[r2SCAN] ZrReSi [P4122]: ε_misfit (best symmetry-preserving match on diamond(001)) = 1.8 %, smallest supercell area lattice-matched to diamond(001) within 2% = 25 Å², misfit strain ε on the diamond(001) substrate (optimal simple match with symmetry preserved) = 1.8 %, film strain on (001) diamond in the best-matching simple epitaxial relationship = 1.8 %
[r2SCAN] PaHfN₂ [P4/mmm]: ε_misfit (best symmetry-preserving match on diamond(001)) = 5.5 %, smallest supercell area lattice-matched to diamond(001) within 2% = 57 Å², misfit strain ε on the diamond(001) substrate (optimal simple match with symmetry preserved) = 5.5 %, film strain on (001) diamond in the best-matching simple epitaxial relationship = 5.5 %
[r2SCAN] Hf₃Zr₃TaOs₂ [I4mm]: ε_misfit (best symmetry-preserving match on diamond(001)) = 9.9 %, smallest supercell area lattice-matched to diamond(001) within 2% = 51 Å², misfit strain ε on the diamond(001) substrate (optimal simple match with symmetry preserved) = 9.9 %, film strain on (001) diamond in the best-matching simple epitaxial relationship = 9.9 %
[r2SCAN] Pa₂HfSiN₂ [I4₁/amd]: ε_misfit (best symmetry-preserving match on diamond(001)) = 0.3 %, smallest supercell area lattice-matched to diamond(001) within 2% = 13 Å², misfit strain ε on the diamond(001) substrate (optimal simple match with symmetry preserved) = 0.3 %, film strain on (001) diamond in the best-matching simple epitaxial relationship = 0.3 %